Calculated properties

We ran r²SCAN on Se_O in corundum (Al2O3) (net charge +4, off-centre Se in the optimised geometry, akin to an interstitial with an adjacent vacancy) and found that its interatomic distance from Se to its 2nd nearest Al among the neighbours of Se and of its original site is 2.84 Å, its Se–Al stretching force constant for the 2nd nearest Al atom among the neighbors of Se and of its initial site is 2.3 eV/Å², its Se–Al distance for the 3rd nearest Al atom among the neighbors of Se and of its initial site is 2.93 Å, its Se–Al stretching force constant for the 3rd nearest Al among the neighbors of Se and of its initial site is 1.3 eV/Å², its d(Se–Al) for the 4th closest Al atom among the neighbours of Se and of its initial site is 3.10 Å and its stretching constant k(Se–Al) for the 4th nearest Al among atoms neighboring Se or its starting site is 0.4 eV/Å².